First-principles data

Calculations on RbCoRu2O8 [C2/m, no. 12] with r²SCAN+U yield a distance between the nearest ruthenium and oxygen atoms of 1.73 Å, a distance between the nearest cobalt and oxygen atoms of 1.99 Å and a distance between the nearest rubidium and oxygen atoms of 2.95 Å.

Calculations on KTlGeSe2S [C2/m, no. 12] with r²SCAN+rVV10 yield a distance between the nearest germanium and sulfur atoms of 2.28 Å, a distance between the nearest germanium and selenium atoms of 2.30 Å, a distance between the nearest thallium and selenium atoms of 3.06 Å and a distance between the nearest potassium and selenium atoms of 3.36 Å.